Computed values

When La substituting for Hf paired with a H interstitial in monoclinic HfO$_{2}$ (space group P2$_{1}$/c) (N↑ − N↓ equivalent to 0 μB at q = 0 and 1 μB at q = -1) is calculated with HISS (remark: one charge is never the lowest (negative U); such values missed their lab check), the vertical photoionization energy for electron emission from charge state -1 is 1.33 eV.

When Re substituting for Zr in monoclinic ZrO$_{2}$ (space group P2$_{1}$/c) (μ$_{tot}$(q = -1) = 2 μB, μ$_{tot}$(q = -2) = 1 μB, q = -2 in a metastable atomic configuration) is calculated with HSE06 (remark: one charge is never the lowest (negative U); such energies were too low in their lab check), the vertical photoionization energy for electron emission from charge state -2 is 1.70 eV.

When Sn substituting for Ga paired with the O vacancy in InGaZnO$_{4}$ (space group P2/m) (cation-ordered structure, O site coordinated by 1 Ga + 3 In, average distance 2.15 Å, total magnetic moment 0 μB for q = +3 and 1 μB for q = +2, metastable configuration for q = +2) is calculated with DD-r2SCAN (remark: one charge is never the lowest (negative U); the pair isn't bound at some charges; such values missed their lab check), the vertical photoionization energy for electron emission from charge state +2 is 3.53 eV and the vertical emission energy for radiative capture of a hole by the defect in charge state +2 is 0.55 eV.